Relaxed structures from a DFT study of an ordered monolayer of the carboxylic acid C12H22O2 (R-COOH → RCOO* + H*, R = undec-10-enyl, H* on a surface anion) on bare anatase TiO2(101)

They can include metastable forms, forms that only their symmetry keeps from distorting, and reference structures, such as a clean host or a free molecule. Many lattices were held, and may come from another functional. Learned potentials proposed many of the starting structures, and made any amorphous part.

A slab (24 C, 44 H, 36 O and 16 Ti atoms), relaxed in rev-vdW-DF2 with the first 12 atoms held:
120
Lattice="1.8875 5.1237 0 -7.5501 0 0 0 0 48" pbc="T T F"
O -3.777 1.525 1
O -0.002 1.525 1
O -5.664 3.627 1.66
O -1.889 3.627 1.66
Ti -3.776 3.12 1.879
Ti -0.001 3.12 1.879
Ti -3.777 0.345 2.408
Ti -0.002 0.345 2.408
O -3.777 5.083 2.402
O -0.002 5.083 2.402
O -3.776 2.171 3.378
O -0.001 2.171 3.378
O -5.665 5.035 4.483
O -1.89 5.035 4.483
Ti -3.779 1.654 5.322
Ti -0.004 1.654 5.322
O -5.666 2.072 5.395
O -1.891 2.072 5.395
O -3.778 3.567 5.988
O -0.003 3.567 5.988
Ti -5.666 3.934 6.077
Ti -1.891 3.935 6.076
O -3.782 0.636 6.888
O -0.008 0.636 6.889
O -5.664 3.557 8.048
O -1.889 3.557 8.048
Ti -3.782 0.239 8.818
Ti -0.007 0.239 8.818
O -5.671 0.638 8.931
O -1.895 0.638 8.931
O -3.781 2.113 9.549
O -0.006 2.114 9.55
Ti -5.669 2.489 9.669
Ti -1.893 2.489 9.668
O -5.683 4.329 10.417
O -1.908 4.329 10.417
O -5.659 2.147 11.617
O -1.884 2.147 11.616
Ti -5.701 3.978 12.335
Ti -1.925 3.979 12.335
O -3.795 4.36 12.431
O -0.02 4.361 12.431
O -3.79 0.694 13.115
O -0.014 0.694 13.115
Ti -5.641 1.071 13.239
Ti -1.865 1.072 13.239
O -5.718 2.911 13.968
O -1.941 2.912 13.967
H -6.046 2.901 14.943
H -2.268 2.904 14.942
O -5.706 0.536 15.11
O -1.931 0.541 15.112
C -6.291 1.028 16.181
C -2.514 1.037 16.182
O -6.513 2.252 16.322
O -2.735 2.262 16.32
H -5.595 4.518 16.706
H -1.821 4.53 16.713
C -2.909 0 17.195
C -4.796 5.11 17.19
H -3.962 4.391 17.276
H -0.188 4.405 17.285
H -0.463 1.147 18.449
H -4.238 1.171 18.445
C -7.142 0.476 18.559
C -3.368 0.5 18.56
H -6.35 1.086 19.032
H -2.576 1.112 19.029
H -2.612 3.826 18.964
H 1.166 3.799 18.951
C -5.599 4.401 19.447
H -4.719 3.733 19.499
H -0.946 3.762 19.512
C -1.826 4.431 19.455
H -5.044 0.317 20.843
H -1.269 0.279 20.838
C 1.505 4.741 20.868
C -2.27 4.779 20.875
H 0.392 2.91 21.15
H -3.382 2.95 21.166
H -7.142 0.196 21.383
H -3.367 0.237 21.387
H -5.48 2.816 21.672
H -1.703 2.859 21.687
C -2.59 3.522 21.686
C 1.184 3.48 21.673
C 0.754 3.73 23.118
C -3.02 3.776 23.13
H -3.904 4.442 23.143
H -0.129 4.398 23.133
H -4.137 1.938 23.332
H -0.368 1.893 23.314
H -2.223 4.326 23.666
H 1.552 4.276 23.655
H -6.238 1.765 23.824
H -2.458 1.815 23.843
C 0.43 2.433 23.861
C -3.341 2.481 23.877
C 0.001 2.621 25.316
C -3.771 2.674 25.33
H -1.135 0.797 25.387
H -4.91 0.852 25.412
H -4.648 3.347 25.369
H -0.876 3.293 25.36
H 0.798 3.134 25.886
H -2.975 3.189 25.9
H -7.026 0.607 25.967
H -3.254 0.663 25.999
C -4.123 1.346 26.016
C -0.347 1.288 25.994
C -0.832 1.425 27.405
C -4.612 1.501 27.425
H -5.402 2.247 27.583
H -1.624 2.166 27.575
H -5.265 5.081 28.322
H -3.395 0.035 28.363
C -0.395 0.702 28.44
C -4.182 0.788 28.469
H -0.808 0.834 29.442
H -4.6 0.935 29.468

A slab (24 C, 44 H, 36 O and 16 Ti atoms), relaxed in rev-vdW-DF2 with the first 12 atoms held:
120
Lattice="1.8875 5.1237 0 -7.5501 0 0 0 0 48" pbc="T T F"
O -3.777 1.525 1
O -0.002 1.525 1
O -5.664 3.627 1.66
O -1.889 3.627 1.66
Ti -3.776 3.12 1.879
Ti -0.001 3.12 1.879
Ti -3.777 0.345 2.408
Ti -0.002 0.345 2.408
O -3.777 5.083 2.402
O -0.002 5.083 2.402
O -3.776 2.171 3.378
O -0.001 2.171 3.378
O -5.667 5.034 4.485
O -1.889 5.037 4.479
Ti 0 1.648 5.333
Ti -3.782 1.661 5.319
O -5.665 2.07 5.401
O -1.89 2.076 5.389
O -3.779 3.57 5.978
O -0.001 3.566 5.996
Ti -5.667 3.942 6.084
Ti -1.889 3.932 6.063
O -3.769 0.638 6.886
O -0.006 0.632 6.895
O -1.914 3.552 8.032
O -5.646 3.558 8.059
Ti -3.786 0.25 8.802
Ti 0.009 0.22 8.853
O -5.661 0.637 8.936
O -1.889 0.62 8.939
O 0 2.122 9.507
O -3.778 2.098 9.581
Ti -1.883 2.478 9.629
Ti -5.667 2.505 9.687
O -1.888 4.306 10.391
O -5.641 4.325 10.452
O -5.765 2.126 11.612
O -1.812 2.156 11.597
Ti -1.877 4.042 12.287
Ti -5.644 3.963 12.454
O -3.763 4.313 12.539
O 0.017 4.415 12.484
O -3.78 0.809 12.736
Ti -5.661 1.146 13.233
Ti -1.93 1.123 13.172
O 0.01 0.655 13.338
O -1.745 2.933 13.948
O -5.725 2.87 13.968
H -1.241 3.038 14.811
O -4.899 0.616 15.083
O -2.621 0.69 15.057
H -5.917 3.27 15.42
C -3.757 0.679 15.654
O -0.598 2.927 16.367
O -5.921 3.396 16.447
C 0.451 3.139 16.991
C -3.737 0.793 17.159
H -3.903 1.871 17.361
H -2.719 0.559 17.506
H -5.805 0.261 17.552
H -2.793 4.025 17.587
C -2.909 5.083 17.884
C 0.504 3.144 18.502
H -0.359 1.19 18.802
H -6.02 2.894 18.814
H 0.335 4.19 18.827
H -1.533 2.508 18.87
C -0.511 2.222 19.172
C -4.665 0.085 19.404
H -4.8 1.144 19.704
H -1.746 4.945 19.707
H -3.647 3.282 19.85
H -4.797 4.623 19.919
C -3.762 4.333 20.18
C -0.369 2.258 20.692
H 0.67 1.995 20.969
H -0.519 3.297 21.047
H -1.179 0.292 21.082
H -2.375 1.592 21.169
C -1.332 1.332 21.432
C -3.581 4.405 21.697
H -5.608 0.328 22.036
H -2.536 4.143 21.954
H -4.387 2.446 22.135
H -5.58 3.749 22.22
C -4.533 3.492 22.472
C -1.155 1.386 22.949
H -0.101 1.158 23.202
H -1.331 2.422 23.3
H -3.128 0.644 23.435
H 0.006 4.517 23.367
C -2.075 0.43 23.706
C -4.338 3.565 23.986
H -3.28 3.345 24.226
H -4.517 4.603 24.33
H -5.053 1.573 24.423
H -6.297 2.821 24.557
C -5.233 2.608 24.773
C -1.92 0.504 25.225
H -0.862 0.329 25.503
H -2.153 1.531 25.567
H -1.974 4.76 25.631
H -0.643 3.598 25.655
C -0.925 4.626 25.957
C -4.985 2.673 26.285
H -3.897 2.553 26.462
H -5.708 0.611 26.625
H -5.238 3.676 26.677
C -5.718 1.62 27.061
C -0.856 4.726 27.487
H -3.112 0.586 27.828
H -1.389 2.612 27.815
H 0.209 4.666 27.787
C -6.332 1.803 28.233
C -1.626 3.627 28.159
H -6.36 2.78 28.722
H -6.824 0.979 28.756
C -2.549 3.79 29.111
H -2.813 4.784 29.484
H -3.068 2.937 29.555

A slab (24 C, 44 H, 36 O and 16 Ti atoms), relaxed in rev-vdW-DF2 with the first 12 atoms held:
120
Lattice="1.8875 5.1237 0 -7.5501 0 0 0 0 48" pbc="T T F"
O -3.777 1.525 1
O -0.002 1.525 1
O -5.664 3.627 1.66
O -1.889 3.627 1.66
Ti -3.776 3.12 1.879
Ti -0.001 3.12 1.879
Ti -3.777 0.345 2.408
Ti -0.002 0.345 2.408
O -3.777 5.083 2.402
O -0.002 5.083 2.402
O -3.776 2.171 3.378
O -0.001 2.171 3.378
O -5.666 5.035 4.483
O -1.888 5.036 4.478
Ti -3.778 1.656 5.328
Ti -0.002 1.654 5.322
O -5.666 2.075 5.391
O -1.888 2.07 5.397
O -3.777 3.566 5.983
O -0.002 3.569 5.988
Ti -5.665 3.935 6.076
Ti -1.89 3.941 6.064
O -3.788 0.633 6.887
O 0.013 0.634 6.89
O -1.896 3.554 8.032
O -5.661 3.553 8.052
Ti -3.774 0.234 8.835
Ti -0.001 0.236 8.816
O -1.887 0.637 8.906
O -5.663 0.627 8.956
O -3.779 2.111 9.543
O 0.001 2.11 9.543
Ti -1.887 2.498 9.629
Ti -5.665 2.487 9.673
O -5.681 4.33 10.425
O -1.857 4.305 10.41
O -1.904 2.092 11.573
O -5.661 2.157 11.63
Ti -5.655 4.001 12.338
Ti -1.868 3.961 12.385
O -3.767 4.396 12.401
O 0.007 4.338 12.479
O -0.008 0.71 13.129
O -3.758 0.675 13.198
Ti -5.681 1.072 13.236
Ti -1.915 1.147 13.183
O -1.909 2.886 13.908
O -5.578 2.912 13.978
H -5.306 2.937 14.948
O -5.708 0.514 15.099
H -1.05 2.787 15.093
O -1.708 0.547 15.324
O -0.694 2.451 16.012
C -5.12 0.917 16.201
C -1.176 1.244 16.223
O -4.854 2.117 16.429
H -3.533 4.055 16.884
H -1.864 4.601 16.862
C -2.89 4.912 17.139
C -1.1 0.886 17.683
H 0.037 3.969 17.764
H -5.758 4.082 17.809
H -2.011 1.361 18.105
H -0.261 1.473 18.093
C 0.868 4.567 18.169
C -4.858 0.091 18.634
H -5.833 0.555 18.872
H -4.09 0.828 18.929
H -3.576 3.199 19.079
H -1.834 3.465 19.19
C -2.813 3.92 19.433
C 0.828 4.595 19.704
H -0.109 5.092 20.026
H -0.242 0.124 20.071
H 0.126 2.575 20.067
H -5.665 2.75 20.138
C 0.935 3.247 20.413
C -2.932 4.074 20.946
H -3.894 4.559 21.196
H -3.636 2.063 21.303
H -2.141 4.756 21.317
H -1.88 2.238 21.405
C -2.834 2.733 21.674
C 0.847 3.396 21.935
H -0.097 3.914 22.193
H 0.118 1.401 22.348
H -5.891 4.065 22.282
H -5.676 1.563 22.457
C -6.627 2.076 22.7
C -2.935 2.847 23.193
H -3.666 0.844 23.543
H -3.885 3.348 23.461
H -1.908 0.993 23.641
H -2.128 3.511 23.563
C -2.854 1.501 23.912
C 0.814 2.243 24.217
H -0.132 2.763 24.463
H 0.05 0.261 24.645
H -5.926 2.908 24.576
H -5.74 0.386 24.692
C -6.67 0.917 24.973
C -2.957 1.625 25.432
H -3.891 2.158 25.689
H -1.829 4.745 25.711
H -2.13 2.26 25.804
H -0.092 4.872 25.925
C -2.932 0.275 26.145
C -6.712 1.073 26.499
H -0.097 1.571 26.815
H -5.886 1.746 26.802
H -3.848 4.255 26.861
C -4.675 4.886 27.212
C -3.116 0.312 27.634
H -3.099 2.414 27.982
H -1.306 4.453 28.118
C -5.444 4.448 28.213
C -3.179 1.406 28.398
H 1.275 5.047 28.593
H -5.266 3.481 28.689
H -3.311 1.334 29.479

A slab (24 C, 44 H, 52 O and 24 Ti atoms), relaxed in rev-vdW-DF2 with the first 18 atoms held:
144
Lattice="-5.6626 -5.1237 0 5.6626 -5.1237 0 0 0 48" pbc="T T F"
O -0.002 -8.722 1
O -1.889 -3.598 1
O 1.886 -3.598 1
O -1.889 -6.62 1.66
O 1.886 -6.62 1.66
O -0.002 -1.496 1.66
Ti -0.001 -7.128 1.878
Ti -1.889 -2.004 1.878
Ti 1.886 -2.004 1.878
Ti -0.002 -9.903 2.408
O -3.777 -5.164 2.402
O -0.002 -5.164 2.402
O 3.773 -5.164 2.402
Ti -1.89 -4.779 2.408
Ti 1.885 -4.779 2.408
O -0.001 -8.077 3.378
O -1.889 -2.953 3.378
O 1.886 -2.953 3.378
O -1.887 -5.212 4.482
O 1.884 -5.212 4.48
O -0.002 -0.085 4.484
Ti -0.002 -8.6 5.324
Ti -1.892 -3.467 5.323
Ti 1.889 -3.462 5.32
O -1.887 -8.17 5.392
O 1.884 -8.17 5.39
O -0.002 -3.053 5.4
O -3.774 -6.681 5.983
O -0.001 -6.675 5.993
O 3.771 -6.68 5.984
Ti -1.886 -6.309 6.076
Ti 1.883 -6.308 6.067
Ti -0.003 -1.193 6.084
O -0.001 -9.605 6.896
O -1.906 -4.488 6.888
O 1.901 -4.487 6.884
O -0.001 -1.566 8.025
O -1.888 -6.686 8.058
O 1.884 -6.683 8.054
Ti -0.004 -10.022 8.824
Ti -1.889 -4.879 8.821
Ti 1.887 -4.866 8.808
O -0.002 -4.496 8.902
O 3.78 -4.479 8.948
O -3.783 -4.48 8.952
O -1.888 -3.003 9.512
O 1.885 -3.001 9.512
O -0.002 -8.139 9.603
Ti -1.886 -7.746 9.677
Ti 1.885 -7.745 9.657
Ti -0.002 -2.649 9.665
O -1.864 -5.897 10.437
O 1.865 -5.884 10.431
O -0.008 -0.848 10.388
O -2.005 -8.067 11.619
O 2.001 -8.049 11.604
O 0.001 -3.045 11.6
Ti 1.865 -6.181 12.335
Ti -0.013 -1.202 12.335
Ti -1.867 -6.205 12.363
O -3.775 -5.89 12.49
O 0.003 -5.876 12.515
O 3.769 -5.885 12.501
O -0.008 -9.457 12.674
Ti -3.83 -4.027 13.129
O -1.913 -4.42 13.236
Ti 3.838 -4.013 13.18
O 1.918 -4.416 13.253
Ti -0.002 -3.904 13.373
O -0.012 -2.186 13.934
O -1.835 -7.345 13.984
O 1.872 -7.348 13.974
H 1.226 -7.234 14.716
H -1.206 -7.057 14.753
O 4.542 -4.61 15.042
O -4.517 -4.52 14.963
O 0.049 -4.569 15.285
C 0.043 -10.004 15.504
O -0.138 -6.755 15.792
C 0.322 -5.591 16.011
H -3.721 -6.766 16.277
H -0.524 -1.409 16.697
H 2.614 -7.04 16.775
C 0.159 -0.545 16.786
H 1.986 -4.61 16.924
C -4.07 -6.102 17.089
H -3.411 -5.216 17.061
C 1.264 -5.403 17.184
C 1.963 -6.698 17.603
H 5.414 -5.028 17.594
H 1.204 -7.487 17.744
H -2.11 -7.877 17.895
H 0.652 -5.008 18.019
H -1.506 -3.049 18.409
C 1.753 -1.677 18.436
H 1.105 -2.573 18.481
H -1.816 -6.303 18.636
C -2.458 -7.204 18.703
H 3.534 -5.749 18.767
C 2.79 -6.562 18.879
H -4.257 -6.129 19.248
C -2.157 -2.738 19.251
H -2.908 -3.545 19.368
H -0.445 -8.945 19.519
H 2.129 -6.257 19.714
C -2.248 -7.872 20.061
H 0.011 -4.271 20.06
H 2.771 -3.648 20.132
C -0.796 -8.269 20.325
H -0.154 -7.368 20.266
H -0.57 -1.83 20.41
C -1.323 -2.633 20.527
H -2.587 -7.189 20.866
C -0.621 -3.937 20.907
H -1.378 -4.733 21.056
H -4.444 -4.909 21.189
H -1.978 -2.317 21.363
C -0.595 -8.947 21.68
H 1.568 -5.476 21.713
H 4.432 -4.73 21.734
H 1.493 -8.424 21.876
C 0.858 -9.327 21.962
H 1.019 -3.039 21.998
C 0.248 -3.818 22.158
H -0.955 -8.271 22.48
C 0.926 -5.133 22.548
H 0.159 -5.917 22.689
H -0.371 -3.463 23.006
C -4.605 -4.821 23.352
H 3.144 -6.714 23.469
H -2.466 -4.299 23.478
H 0.447 -0.613 23.457
H 2.55 -4.242 23.649
C -3.169 -5.124 23.653
C 1.776 -5.015 23.822
H 0.68 -9.222 24.102
C -2.699 -6.288 24.109
C 2.442 -6.3 24.207
H -3.366 -7.133 24.303
H -1.637 -6.437 24.324
H 1.146 -4.657 24.658
C 2.237 -6.963 25.348
H -2.917 -2.78 25.569
H 1.551 -6.58 26.11

A slab (24 C, 44 H, 52 O and 24 Ti atoms), relaxed in rev-vdW-DF2 with the first 18 atoms held:
144
Lattice="-9.4376 5.1237 0 -1.8875 -5.1237 0 0 0 48" pbc="T T F"
O -1.889 -3.598 1
O -7.552 1.525 1
O -3.777 1.525 1
O -7.552 -1.496 1.66
O -3.777 -1.496 1.66
O -9.44 3.627 1.66
Ti -5.664 -2.004 1.878
Ti -1.889 -2.004 1.878
Ti -7.551 3.12 1.878
Ti -1.89 -4.779 2.408
O -9.439 -0.04 2.402
O -5.664 -0.04 2.402
O -1.889 -0.04 2.402
Ti -7.552 0.345 2.408
Ti -3.777 0.345 2.408
O -5.664 -2.953 3.378
O -1.889 -2.953 3.378
O -7.552 2.171 3.378
O -7.555 -0.091 4.484
O -3.774 -0.09 4.474
O -9.436 5.032 4.488
Ti -1.885 -3.479 5.327
Ti -3.776 1.65 5.322
Ti -7.554 1.657 5.32
O -3.774 -3.058 5.393
O -9.438 2.072 5.394
O -5.667 2.07 5.396
O -5.667 -1.559 5.977
O -1.886 -1.559 5.991
O -7.551 3.561 5.996
Ti -7.551 -1.192 6.071
Ti -3.776 -1.195 6.064
Ti -9.442 3.934 6.091
O -1.874 -4.494 6.896
O -7.56 0.633 6.89
O -3.784 0.631 6.882
O -3.788 -1.583 8.015
O -7.545 -1.564 8.059
O -9.429 3.549 8.065
Ti -1.883 -4.905 8.836
Ti -3.778 0.223 8.819
Ti -7.556 0.255 8.81
O -1.891 0.614 8.909
O -5.666 0.653 8.925
O -9.433 0.617 8.971
O -1.879 -3.017 9.519
O -7.555 2.121 9.547
O -5.667 -3.033 9.579
Ti -3.774 -2.649 9.627
Ti -9.443 2.49 9.707
Ti -5.66 2.491 9.662
O -7.515 -0.778 10.431
O -3.8 -0.841 10.374
O -9.46 4.32 10.448
O -3.684 -3.021 11.555
O -5.751 2.179 11.63
O -9.436 2.134 11.659
Ti -3.736 -1.205 12.326
Ti -7.572 -1.078 12.32
O -9.448 -0.689 12.427
Ti -9.48 4.016 12.403
O -5.663 -0.776 12.49
O -1.885 -0.807 12.484
O -3.764 0.772 12.724
Ti -3.816 -3.928 13.245
Ti -5.567 1.063 13.161
O -1.926 -4.439 13.282
O -7.52 0.658 13.253
Ti -9.427 1.096 13.271
O -3.809 -2.237 13.904
O -9.395 2.921 13.99
O -5.73 2.887 13.971
H -7.447 -1.937 14.882
O -4.927 0.543 15.023
O -2.66 0.456 15.062
H -9.508 2.931 15.051
O -9.422 0.561 15.216
C -3.808 0.115 15.498
H -5.513 -2.044 15.987
C -9.549 1.209 16.33
O -9.63 2.471 16.397
H -3.108 -1.606 16.506
C -3.879 -0.834 16.671
C -5.262 -1.448 16.884
H -6.013 -0.639 16.951
H -0.328 -0.298 17.152
H -9.163 -0.59 17.412
H -5.226 1.69 17.518
H -3.557 -0.268 17.567
C -9.642 0.388 17.588
H -4.646 -3.177 18.038
C -11.11 0.163 17.994
C -5.349 -2.325 18.132
H -2.149 -3.985 18.199
H -9.106 0.914 18.396
C -4.878 2.278 18.39
H -7.457 -1.982 18.463
H -1.733 -1.704 18.698
H -5.01 -1.748 19.014
H -6.733 0.3 19.046
H -8.718 3.469 19.033
C -9.318 4.381 19.221
C -1.307 -1.163 19.563
H -4.294 0.582 19.607
H -1.937 -0.263 19.712
C -4.998 1.437 19.661
C -6.41 0.908 19.913
H -7.116 1.762 19.961
H -10.744 -0.24 20.094
H -3.17 -3.133 20.262
H -4.67 2.039 20.529
H -8.26 -1.073 20.579
H -10.154 2.203 20.678
C -1.384 -2.045 20.81
C -2.797 -2.536 21.116
H -5.823 -0.775 21.138
H -3.478 -1.663 21.192
C -6.529 0.077 21.192
C -7.94 -0.457 21.441
H -8.654 0.388 21.494
H -0.986 -1.489 21.68
H -2.754 0.613 21.805
H -6.206 0.682 22.06
H -7.895 2.633 22.065
H -2.212 -4.229 22.341
C -2.904 -3.366 22.395
H -5.024 -3.004 22.643
C -2.439 1.26 22.646
H -7.297 -2.1 22.688
C -8.053 -1.289 22.728
C -7.521 3.225 22.912
H -2.569 -2.758 23.259
H -4.336 -0.78 23.423
H -7.797 -0.664 23.603
H -1.901 -0.35 23.986
C -2.613 0.498 23.969
C -8.292 3.348 23.996
C -4.017 -0.003 24.132
H -9.271 2.867 24.059
H -2.348 1.158 24.814
H -7.969 3.931 24.864
C -4.901 0.463 25.018
H -5.926 0.089 25.061
H -4.629 1.242 25.737

A slab (24 C, 44 H, 52 O and 24 Ti atoms), relaxed in rev-vdW-DF2 with the first 18 atoms held:
144
Lattice="-5.6626 -5.1237 0 5.6626 -5.1237 0 0 0 48" pbc="T T F"
O -0.002 -8.722 1
O -1.889 -3.598 1
O 1.886 -3.598 1
O -1.889 -6.62 1.66
O 1.886 -6.62 1.66
O -0.002 -1.496 1.66
Ti -0.001 -7.128 1.878
Ti -1.889 -2.004 1.878
Ti 1.886 -2.004 1.878
Ti -0.002 -9.903 2.408
O -3.777 -5.164 2.402
O -0.002 -5.164 2.402
O 3.773 -5.164 2.402
Ti -1.89 -4.779 2.408
Ti 1.885 -4.779 2.408
O -0.001 -8.077 3.378
O -1.889 -2.953 3.378
O 1.886 -2.953 3.378
O -1.892 -5.212 4.484
O 1.886 -5.206 4.474
O 0 -0.089 4.485
Ti 0 -8.6 5.32
Ti -1.892 -3.476 5.321
Ti 1.886 -3.452 5.334
O -1.887 -8.172 5.394
O 1.886 -8.175 5.394
O -0.005 -3.048 5.395
O -3.777 -6.679 5.991
O -0.001 -6.677 5.983
O 3.772 -6.677 5.984
Ti 1.885 -6.295 6.04
Ti -1.882 -6.316 6.087
Ti -0.009 -1.193 6.089
O -0.013 -9.613 6.893
O -1.88 -4.49 6.892
O 1.886 -4.481 6.889
O 1.885 -6.68 8.011
O -1.895 -6.697 8.056
O 0.004 -1.573 8.055
Ti 0.001 -10.023 8.816
Ti -1.894 -4.898 8.817
Ti 1.886 -4.864 8.849
O -3.778 -4.494 8.912
O -0.006 -4.489 8.947
O 3.777 -4.487 8.948
O -0.001 -8.131 9.529
O -1.891 -3.007 9.527
Ti 1.885 -7.719 9.561
O 1.886 -3.019 9.586
Ti -1.875 -7.768 9.702
Ti -0.016 -2.648 9.705
O -1.894 -5.925 10.429
O 1.886 -5.944 10.402
O -0.001 -0.803 10.43
O 1.886 -8.132 11.52
O -0.041 -2.994 11.649
O -1.85 -8.113 11.654
Ti -1.897 -6.252 12.347
Ti 0.002 -1.134 12.344
Ti 1.884 -6.261 12.424
O -3.779 -5.91 12.429
O -0.002 -5.828 12.424
O 3.771 -5.827 12.427
Ti -3.78 -3.918 13.055
O 1.886 -4.409 13.203
O 0.039 -9.59 13.265
O -1.934 -4.465 13.265
Ti -0.007 -4.034 13.324
Ti 3.776 -4.028 13.318
O 1.881 -7.41 13.894
O -1.829 -7.326 13.99
O -0.069 -2.212 13.983
H -1.67 -6.842 14.911
H -0.239 -1.714 14.905
O -0.018 -4.723 15.141
O 3.798 -4.703 15.145
C 4.591 -5.024 16.12
O -0.363 -0.939 16.113
O -1.511 -6.058 16.157
C -0.766 -5.046 16.154
H 0.556 -7.895 16.574
H 0.963 -2.894 16.793
H -1.465 -3.327 17.135
H -1.798 -8.464 17.228
C -1.008 -9.226 17.307
C 0.367 -8.545 17.448
C -0.729 -4.13 17.352
H -4.503 -4.193 17.459
C 0.624 -3.483 17.659
H 1.384 -4.267 17.824
H 1.875 -6.257 18.131
H -1.119 -4.689 18.218
H 4.473 -4.714 18.207
H -3.7 -6.204 18.307
C 0.404 -7.725 18.737
H -0.445 -7.014 18.729
H -0.331 -1.896 18.762
C 0.526 -2.585 18.893
H 2.56 -7.643 18.985
C 1.697 -6.949 18.976
H 2.666 -2.424 19.208
C 1.782 -1.759 19.163
H 0.226 -8.401 19.597
H 2.92 -4.52 19.743
H 0.291 -3.203 19.782
H -2.7 -4.43 19.903
C 1.651 -6.174 20.296
H 0.736 -5.547 20.314
C -3.969 -6.085 20.464
H 3.792 -5.883 20.455
H -4.888 -5.465 20.452
C 2.865 -5.282 20.542
H -1.832 -5.785 20.632
C -2.76 -5.184 20.711
H 1.541 -6.89 21.133
H -1.65 -7.981 21.305
H 1.574 -1.66 21.316
H -1.621 -2.741 21.486
H -0.682 -9.311 21.948
C 2.846 -4.577 21.899
H 1.905 -4.002 22.004
C -1.629 -8.757 22.094
C -2.782 -4.472 22.064
H -0.647 -4.085 22.09
H -3.722 -3.895 22.169
C -1.592 -3.533 22.259
H 2.831 -5.332 22.708
H -0.519 -6.276 22.818
H -2.797 -5.224 22.875
H -0.483 -1.051 23.04
C -1.613 -8.08 23.471
H -2.6 -7.598 23.624
C -0.534 -7.048 23.6
C -1.552 -2.885 23.651
H -2.535 -2.407 23.832
C -0.469 -1.858 23.785
H -1.508 -8.84 24.267
H -1.433 -3.665 24.424
C 0.388 -7 24.565
H 1.138 -6.206 24.6
C 0.492 -1.857 24.714
H -4.417 -6.191 24.755
H 0.419 -7.748 25.364
H 0.552 -2.642 25.474

A slab (24 C, 44 H, 52 O and 24 Ti atoms), relaxed in rev-vdW-DF2 with the first 18 atoms held:
144
Lattice="-9.4376 5.1237 0 -1.8875 -5.1237 0 0 0 48" pbc="T T F"
O -1.889 -3.598 1
O -7.552 1.525 1
O -3.777 1.525 1
O -7.552 -1.496 1.66
O -3.777 -1.496 1.66
O -9.44 3.627 1.66
Ti -5.664 -2.004 1.878
Ti -1.889 -2.004 1.878
Ti -7.551 3.12 1.878
Ti -1.89 -4.779 2.408
O -9.439 -0.04 2.402
O -5.664 -0.04 2.402
O -1.889 -0.04 2.402
Ti -7.552 0.345 2.408
Ti -3.777 0.345 2.408
O -5.664 -2.953 3.378
O -1.889 -2.953 3.378
O -7.552 2.171 3.378
O -7.55 -0.093 4.485
O -3.779 -0.091 4.484
O -9.436 5.034 4.475
Ti -1.889 -3.475 5.323
Ti -7.55 1.651 5.322
Ti -3.775 1.651 5.322
O -3.778 -3.055 5.399
O -9.436 2.066 5.393
O -5.663 2.071 5.394
O -5.663 -1.561 5.993
O -1.892 -1.559 5.977
O -7.548 3.563 5.988
Ti -7.551 -1.193 6.078
Ti -3.776 -1.191 6.077
Ti -9.44 3.93 6.068
O -1.892 -4.493 6.884
O -7.54 0.628 6.892
O -3.784 0.636 6.892
O -9.446 3.542 8.016
O -7.542 -1.575 8.062
O -3.77 -1.562 8.055
Ti -1.889 -4.906 8.82
Ti -7.549 0.231 8.815
Ti -3.775 0.244 8.82
O -9.437 0.603 8.923
O -1.893 0.646 8.928
O -5.66 0.631 8.954
O -1.887 -3.03 9.548
O -7.545 2.111 9.503
O -5.668 -3.009 9.571
Ti -9.439 2.474 9.637
Ti -3.77 -2.635 9.667
Ti -5.667 2.483 9.683
O -7.54 -0.799 10.445
O -3.778 -0.778 10.431
O -9.464 4.281 10.38
O -3.777 -2.944 11.602
O -9.349 2.097 11.557
O -5.734 2.134 11.661
Ti -7.597 -1.111 12.349
Ti -3.767 -1.076 12.346
Ti -9.407 3.914 12.339
O -9.431 -0.825 12.499
O -1.889 -0.776 12.501
O -5.679 -0.702 12.479
O -1.872 -4.363 12.731
Ti -3.692 -4.017 13.169
O -3.744 0.711 13.175
O -7.596 0.674 13.294
Ti -5.689 1.078 13.267
Ti -9.501 1.186 13.256
O -9.482 2.879 13.909
O -3.891 -2.217 13.962
O -5.585 2.909 14.005
H -4.494 -1.937 14.744
H -6.872 -2.075 14.785
O -1.156 0.575 15.004
O -10.219 0.445 15.085
O -5.594 0.581 15.213
C -1.947 -4.995 15.503
O -5.573 -1.576 15.842
H -1.941 -1.846 15.935
C -5.937 -0.372 16.005
H -8.917 3.471 16.478
C -9.627 4.296 16.666
H -7.527 0.778 16.822
C -1.616 -1.339 16.861
H -8.225 -1.647 16.973
H -2.294 -0.476 16.986
C -6.834 -0.01 17.169
H -3.617 -3.174 17.318
H -9.262 4.821 17.569
C -7.591 -1.197 17.761
H -6.19 0.47 17.933
H -10.586 1.942 17.91
C -1.781 -2.282 18.051
H -6.87 -1.98 18.055
C -3.244 -2.693 18.242
H -3.857 -1.777 18.36
H -9.167 -0.011 18.659
H -3.468 0.703 18.695
H -7.976 2.681 18.742
H -1.412 -1.794 18.975
C -8.458 -0.808 18.958
H -2.901 -4.544 19.317
C -3.488 -3.613 19.437
C -7.347 3.131 19.535
C -3.076 1.152 19.629
H -7.824 -0.362 19.749
H -5.545 -3.041 19.782
H -6.632 2.338 19.834
H -5.204 -0.603 20.079
H -3.105 -3.134 20.359
H -8.95 4.278 20.424
H -9.605 1.845 20.539
H -2.749 -0.733 20.638
C -8.223 3.5 20.731
C -3.323 0.201 20.8
C -4.798 -0.146 21.003
H -5.38 0.78 21.174
C -8.979 2.31 21.325
H -6.951 -1.961 21.528
H -7.597 3.971 21.512
H -8.258 1.531 21.64
H -2.922 0.644 21.732
H -4.43 -2.017 22.012
H -1.907 -3.982 22.227
H -1.093 -1.594 22.218
C -5.025 -1.098 22.188
C -6.463 -1.47 22.381
C -9.864 2.696 22.512
C -10.712 1.54 23.043
H -4.63 -0.636 23.11
H -9.231 3.094 23.329
H -10.054 0.706 23.353
C -7.175 -1.241 23.488
H -8.224 -1.537 23.568
H -2.794 -2.306 23.924
C -2.171 -3.169 24.22
H -4.946 -3.369 24.421
H -6.73 -0.752 24.36
C -3.047 -4.281 24.711
C -2.495 0.875 24.749
H -1.522 -2.82 25.047
H -0.64 -0.064 25.05
H -3.075 0.028 25.121
